{"formula": "LuAuGe", "sg": "P63mc", "case": "r2SCAN structure", "xc": "r2SCAN + Boltzmann transport with a constant mean free path", "remark": "not checked against measurements", "orbital MR (B ⊥ I, Bλ = 100 T nm, three-axis average) [%]": 2.9, "orbital MR (B ⊥ I, Bλ = 1000 T nm, three-axis average) [%]": 130, "orbital magnetoresistance with field parallel to current (average of three axes, B times mean free path = 100 T nm) [%]": 0.61, "orbital magnetoresistance with field parallel to current (average of three axes, B times mean free path = 1000 T nm) [%]": 13}
{"formula": "GaZnY", "sg": "P63/mmc", "case": "at the r2SCAN equilibrium geometry", "xc": "PBEsol + Boltzmann transport with a constant mean free path", "remark": "not checked against measurements", "orbital MR (B ⊥ I, Bλ = 100 T nm, three-axis average) [%]": 2.1, "orbital MR (B ⊥ I, Bλ = 1000 T nm, three-axis average) [%]": 56, "orbital magnetoresistance with field parallel to current (average of three axes, B times mean free path = 100 T nm) [%]": 0.67, "orbital magnetoresistance with field parallel to current (average of three axes, B times mean free path = 1000 T nm) [%]": 12}
{"formula": "hexagonal Laves phase Os2Sc", "case": "at the r2SCAN equilibrium geometry", "xc": "PBEsol + Boltzmann transport with a constant mean free path", "remark": "not checked against measurements", "orbital MR (B ⊥ I, Bλ = 100 T nm, three-axis average) [%]": 1.8, "orbital MR (B ⊥ I, Bλ = 1000 T nm, three-axis average) [%]": 46, "orbital magnetoresistance with field parallel to current (average of three axes, B times mean free path = 100 T nm) [%]": 0.79, "orbital magnetoresistance with field parallel to current (average of three axes, B times mean free path = 1000 T nm) [%]": 17}
{"formula": "A15 PtNb3", "sg": "Pm-3n", "case": "at the r2SCAN equilibrium geometry", "xc": "r2SCAN + Boltzmann transport with a constant mean free path", "remark": "not checked against measurements; the lattice has imaginary phonons at 295 K in one or more functionals", "orbital MR (B ⊥ I, Bλ = 100 T nm, three-axis average) [%]": 4.0, "orbital MR (B ⊥ I, Bλ = 1000 T nm, three-axis average) [%]": 89, "orbital magnetoresistance with field parallel to current (average of three axes, B times mean free path = 100 T nm) [%]": 1.5, "orbital magnetoresistance with field parallel to current (average of three axes, B times mean free path = 1000 T nm) [%]": 23}
{"formula": "Y3Cu4Sn4", "sg": "Immm", "case": "r2SCAN structure, axes a < b < c", "xc": "LAK + Boltzmann transport with a constant mean free path", "remark": "not checked against measurements", "orbital MR (B ⊥ I, Bλ = 100 T nm, three-axis average) [%]": 1.6, "orbital MR (B ⊥ I, Bλ = 1000 T nm, three-axis average) [%]": 39, "orbital magnetoresistance with field parallel to current (average of three axes, B times mean free path = 100 T nm) [%]": 0.47, "orbital magnetoresistance with field parallel to current (average of three axes, B times mean free path = 1000 T nm) [%]": 9.7}
{"formula": "GaAuHf", "sg": "P-6m2", "case": "at the r2SCAN equilibrium geometry", "xc": "r2SCAN + Boltzmann transport with a constant mean free path", "remark": "not checked against measurements", "orbital MR (B ⊥ I, Bλ = 100 T nm, three-axis average) [%]": 0.73, "orbital MR (B ⊥ I, Bλ = 1000 T nm, three-axis average) [%]": 40, "orbital magnetoresistance with field parallel to current (average of three axes, B times mean free path = 100 T nm) [%]": 0.29, "orbital magnetoresistance with field parallel to current (average of three axes, B times mean free path = 1000 T nm) [%]": 12}
{"formula": "tetratin triphosphide", "sg": "R-3m", "case": "at the r2SCAN equilibrium geometry", "xc": "HSE06 + Boltzmann transport with a constant mean free path", "remark": "not checked against measurements", "orbital MR (B ⊥ I, Bλ = 100 T nm, three-axis average) [%]": 4.3, "orbital MR (B ⊥ I, Bλ = 1000 T nm, three-axis average) [%]": 83, "orbital magnetoresistance with field parallel to current (average of three axes, B times mean free path = 100 T nm) [%]": 2.0, "orbital magnetoresistance with field parallel to current (average of three axes, B times mean free path = 1000 T nm) [%]": 41}
{"formula": "rhodium monoarsenide", "sg": "Pnma", "case": "structure optimized with r2SCAN, axes chosen so that c > a > b", "xc": "r2SCAN + Boltzmann transport with a constant mean free path", "remark": "not checked against measurements", "orbital MR (B ⊥ I, Bλ = 100 T nm, three-axis average) [%]": 1.7, "orbital MR (B ⊥ I, Bλ = 1000 T nm, three-axis average) [%]": 48, "orbital magnetoresistance with field parallel to current (average of three axes, B times mean free path = 100 T nm) [%]": 0.82, "orbital magnetoresistance with field parallel to current (average of three axes, B times mean free path = 1000 T nm) [%]": 19}
{"formula": "NiZrSb", "sg": "Pnma", "case": "structure optimized with r2SCAN, axes chosen so that c > a > b", "xc": "HSE06 + Boltzmann transport with a constant mean free path", "remark": "not checked against measurements", "orbital MR (B ⊥ I, Bλ = 100 T nm, three-axis average) [%]": 1.4, "orbital MR (B ⊥ I, Bλ = 1000 T nm, three-axis average) [%]": 42, "orbital magnetoresistance with field parallel to current (average of three axes, B times mean free path = 100 T nm) [%]": 0.85, "orbital magnetoresistance with field parallel to current (average of three axes, B times mean free path = 1000 T nm) [%]": 25}
{"formula": "Ir2BaSi2", "sg": "P21/c", "case": "relaxed using the r2SCAN functional, b the shortest axis and a the longest", "xc": "r2SCAN + Boltzmann transport with a constant mean free path", "remark": "not checked against measurements", "orbital MR (B ⊥ I, Bλ = 100 T nm, three-axis average) [%]": 1.7, "orbital MR (B ⊥ I, Bλ = 1000 T nm, three-axis average) [%]": 55, "orbital magnetoresistance with field parallel to current (average of three axes, B times mean free path = 100 T nm) [%]": 0.84, "orbital magnetoresistance with field parallel to current (average of three axes, B times mean free path = 1000 T nm) [%]": 17}
{"formula": "CdPd5P", "sg": "P4/mmm", "case": "at the r2SCAN equilibrium geometry", "xc": "r2SCAN + spin-orbit coupling + Boltzmann transport with a constant mean free path", "remark": "not checked against measurements", "orbital MR (B ⊥ I, Bλ = 100 T nm, three-axis average) [%]": 1.3, "orbital MR (B ⊥ I, Bλ = 1000 T nm, three-axis average) [%]": 39, "orbital magnetoresistance with field parallel to current (average of three axes, B times mean free path = 100 T nm) [%]": 0.52, "orbital magnetoresistance with field parallel to current (average of three axes, B times mean free path = 1000 T nm) [%]": 12}
{"formula": "Pd5B2", "sg": "C2/c", "case": "relaxed using the r2SCAN functional, b the shortest axis and a the longest", "xc": "LAK + Boltzmann transport with a constant mean free path", "remark": "not checked against measurements", "orbital MR (B ⊥ I, Bλ = 100 T nm, three-axis average) [%]": 2.7, "orbital MR (B ⊥ I, Bλ = 1000 T nm, three-axis average) [%]": 59, "orbital magnetoresistance with field parallel to current (average of three axes, B times mean free path = 100 T nm) [%]": 1.3, "orbital magnetoresistance with field parallel to current (average of three axes, B times mean free path = 1000 T nm) [%]": 26}
{"formula": "CaPdCd2", "sg": "Pnma", "case": "r2SCAN structure, axes c < a < b", "xc": "HSE06 + Boltzmann transport with a constant mean free path", "remark": "not checked against measurements", "orbital MR (B ⊥ I, Bλ = 100 T nm, three-axis average) [%]": 4.6, "orbital MR (B ⊥ I, Bλ = 1000 T nm, three-axis average) [%]": 85, "orbital magnetoresistance with field parallel to current (average of three axes, B times mean free path = 100 T nm) [%]": 2.2, "orbital magnetoresistance with field parallel to current (average of three axes, B times mean free path = 1000 T nm) [%]": 35}
{"formula": "Heusler GaHfNi2", "case": "at the r2SCAN equilibrium geometry", "xc": "PBEsol + Boltzmann transport with a constant mean free path", "remark": "not checked against measurements", "orbital MR (B ⊥ I, Bλ = 100 T nm, three-axis average) [%]": 1.4, "orbital MR (B ⊥ I, Bλ = 1000 T nm, three-axis average) [%]": 41, "orbital magnetoresistance with field parallel to current (average of three axes, B times mean free path = 100 T nm) [%]": 0.94, "orbital magnetoresistance with field parallel to current (average of three axes, B times mean free path = 1000 T nm) [%]": 15}
{"formula": "HfIr3B4", "sg": "P63/m", "case": "r2SCAN structure", "xc": "r2SCAN + Boltzmann transport with a constant mean free path", "remark": "not checked against measurements", "orbital MR (B ⊥ I, Bλ = 100 T nm, three-axis average) [%]": 0.74, "orbital MR (B ⊥ I, Bλ = 1000 T nm, three-axis average) [%]": 29, "orbital magnetoresistance with field parallel to current (average of three axes, B times mean free path = 100 T nm) [%]": 0.44, "orbital magnetoresistance with field parallel to current (average of three axes, B times mean free path = 1000 T nm) [%]": 18}
{"formula": "Rh3Y2Ge", "sg": "R-3m", "case": "at the r2SCAN equilibrium geometry", "xc": "PBEsol + Boltzmann transport with a constant mean free path", "remark": "not checked against measurements", "orbital MR (B ⊥ I, Bλ = 100 T nm, three-axis average) [%]": 0.74, "orbital MR (B ⊥ I, Bλ = 1000 T nm, three-axis average) [%]": 25, "orbital magnetoresistance with field parallel to current (average of three axes, B times mean free path = 100 T nm) [%]": 0.45, "orbital magnetoresistance with field parallel to current (average of three axes, B times mean free path = 1000 T nm) [%]": 18}